First-principles data

## ordered Hf0.8Ti0.2N [I4/mmm], Nb_Hf defect (site 2 of 2), 1/20 substitution
DFT-r2SCAN results
D(E) averaged from about 0.4 eV below to about 0.4 eV above EF: 0.330 states/eV per atom

## GaScO3 [C2/m], (100) surface, 12.7 Å film
DFT-PBE results
conduction band minimum below the vacuum level: 3.0 eV

## In3AlGa2P3As3 [P31m]
DFT-r2SCAN results
remark: doubtful: it includes the strain energy of another functional's geometry
formation energy from the elements: -0.4 eV/atom

## Zn2SSe [P3m1], Cl substituting for Se (site 3 of 3), 16.7% Cl
PW91 results
computed width of the largest electronic gap close to EF: 0.382 eV
computed occupied-unoccupied gap: 0.000 eV

## MnP-type PtGe [Pnma], (001) surface, 12.2 Å film
DFT-PBEsol results
vacuum work function: 4.7 eV

## GeBi2Se2Te2 [R3m], ultrathin sheet, 1 layer thick
revTPSS results
remark: doubtful
ionization potential: 4.7 eV

## cubic TiS2 [Fd-3m], (001) surface, 7.2 Å film
DFT-PBE results
specific surface energy: 0.4 J m-2

## PbSnOF2 [Pmmn], (100) face, 11.9 Å thick
DFT-PBEsol results
specific surface energy: 0.3 J m-2

## GeSi5 [Imm2], (010) face, 5.8 Å thick hydrogen-passivated film
DFT-PBE results
ionization potential: 4.7 eV

## SnCSi22 [P1]
DFT-r2SCAN results
energy of mixing ΔE_mix (reference states: SnSi11 and CSi11, both in space group C2): 11.46 meV atom⁻¹

## Ti3AlN4 [P-43m]
DFT-r2SCAN results
lattice parameter a: 4.540 Å

## Sc2Se2Te [R3m]
rev-vdW-DF2 results
lattice parameter a: 3.912 Å
unit cell dimension c: 28.81 Å
mass per unit volume: 4.899 g cm⁻³
nearest-neighbor distance averaged over all atoms: 2.740 Å
mean interlayer spacing ⟨d⟩: 9.603 Å

## CuAl3 [P4/mmm], neutral V_Cu defect, 32-site supercell
optB86b-vdW results
remark: doubtful
D(E) averaged from about 0.4 eV below to about 0.4 eV above EF: 0.367 states/eV per atom

## Ge3Si5 [Amm2], neutral Si vacancy (next to 2 Ge and 2 Si), 32-atom cell, Ge-rich
rev-vdW-DF2 results
remark: doubtful: it includes the strain energy of another functional's geometry
E_f: 2.9 eV

## LiScSe2 [R3m]
revPBE results
cell volume per atom: 28 Å³ per atom

## ordered Al0.625In0.125Ga0.25P0.75As0.25 [P1], neutral V_P defect (site 3 of 6), 32-atom supercell, referenced to the pure elements
PET-OMat-S (machine-learned potential) results
E_f: 3.6 eV

## sodium iron arsenide [P4/nmm], (100) face, 5.8 Å thick
PET-MAD-S 1.6 (machine-learned potential) results
specific surface energy: 1.1 J m-2

## HfO2 [C2/m], (100) surface, 18.9 Å film
DFT-PBE results
specific surface energy: 1.6 J m-2

## ordered In0.5Al0.5P [Pmn21], (100) face, 6.0 Å thick
HSE06@PBE results
conduction band minimum below the vacuum level: 4.1 eV

## titanium monoaluminide [P-6m2], (11-20) face, 10.1 Å thick
DFT-PBEsol results
D(E) averaged from about 0.2 eV below to about 0.2 eV above EF: 0.834 states/eV per atom

## MgSn2Br6 [P-31m], neutral V_Br defect, 27-atom supercell, referenced to the pure elements
PET-OMat-S (machine-learned potential) results
E_f: 2.3 eV

## AuAg2 [P-3m1], (10-11) face, 9.6 Å thick
DFT-PBE results
vacuum work function: 4.6 eV

## ordered GeS0.25Se0.5Te0.25 [R3m]
PBE0 results
computed width of the largest electronic gap close to EF: 1.266 eV
computed occupied-unoccupied gap: 1.266 eV

## InGaBi2, (001) film, about 15 Å thick, with P for the outermost Bi
DFT-PBEsol results
D(E) averaged from about 0.2 eV below to about 0.2 eV above EF: 0.418 states/eV per atom